- Cu2SnTe3 (Cm), Sn-site Pb (Pb(Sn)), sublattice concentration 1/5: SCAN+rVV10 DOS within ~0.4 eV of EF 0.249 states/eV per atom
- Ca4AgCuN2 (Amm2), (010) surface, 5.3 Å film: PBEsol specific surface energy 1.16 J/m^2
- YIn2SnSe4 (P2/m), neutral Sn on the In site (Sn(In)) (site 1 of 2), 32-atom cell, chemical potentials of the pure elements: WC (remark: doubtful: it includes the strain energy of another functional's geometry) ΔEf -0.24 eV
- TaW2N3 (P3m1), neutral W vacancy (V(W)) (site 1 of 4), calculated in a cell of 48 atoms: r2SCAN DOS within ~0.4 eV of EF 0.453 states/eV per atom